[B3PW91] stibnite Sb2S3, Ge substitutional on Sb (3-fold site), 1 of 16 replaced: theoretical electronic gap between occupied and empty levels = 1.226 eV, net spin magnetization integrated over the cell = 1 μ_B, largest atomic spin magnetic moment = 0.259 μ_B
[HSE] FeCoNi4 (Pmm2), (110) surface, 6.0 Å film (remark: doubtful: it includes the strain energy of another functional's geometry): surface energy = 1.70 J/m^2